Calculated properties

- Sr₃IrN₃ (P6₃/m), neutral vacancy on the strontium sublattice, relative to the pure elements, supercell of 28 atoms: r2SCAN meta-GGA formation energy 2.47 eV
- Ni₇GaP₂ (I4/mmm), neutral vacancy on the nickel sublattice (10-fold site), relative to the pure elements, supercell of 50 atoms: HSE06 hybrid DFT (remark: doubtful: it includes the strain energy of another functional's geometry) formation energy 1.27 eV
- Ba₂RhIr₃Sn₄ (P4̄m2), neutral vacancy on the barium sublattice, relative to the pure elements, supercell of 30 atoms: r²SCAN+SOC (remark: doubtful: it includes the strain energy of another functional's geometry) formation energy 3.66 eV
- SnGeSi (P3̄m1), neutral silicon-on-tin antisite defect, relative to the pure elements, supercell of 24 atoms: DFT-LDA (remark: doubtful: it includes the strain energy of another functional's geometry) formation energy 0.04 eV
- K3Cu3As2 (R-3m), neutral K vacancy (18-fold site), 32-atom cell, from the pure elements: r2SCAN meta-GGA formation energy 1.73 eV
- HfZr₃N₂ (Cmmm), neutral hydrogen interstitial, relative to the pure elements, supercell of 24 atoms: BEEF-vdW (remark: doubtful: it includes the strain energy of another functional's geometry) formation energy -0.42 eV
- Ti₂Pd₂Au₂InAl (P4̄m2), neutral indium-on-aluminum antisite defect, relative to the pure elements, supercell of 32 atoms: HSE06 hybrid DFT (remark: doubtful: it includes the strain energy of another functional's geometry) formation energy 0.64 eV
- VAu3 (I4/mmm), neutral Au-on-V antisite, 32-atom cell, Au-rich: DFT (PBEsol) formation energy 0.12 eV
- TaCoAl₂ (P4/mmm), neutral vacancy on the cobalt sublattice, relative to the pure elements, supercell of 32 atoms: rev-vdW-DF2 (remark: doubtful: it includes the strain energy of another functional's geometry) formation energy 1.01 eV
- Y₃VPd₁₂ (P4/mmm), neutral boron interstitial, relative to the pure elements, supercell of 32 atoms: r²SCAN+D3(BJ) (remark: doubtful: it includes the strain energy of another functional's geometry) formation energy -1.55 eV
- Mg₂ZrRh (P4mm), neutral vacancy on the magnesium sublattice (13-fold site), relative to the pure elements, supercell of 32 atoms: DFT (PBEsol) formation energy 1.78 eV
- MgPtAu₆ (C2/m), neutral vacancy on the magnesium sublattice, relative to the pure elements, supercell of 32 atoms: GAM formation energy 2.03 eV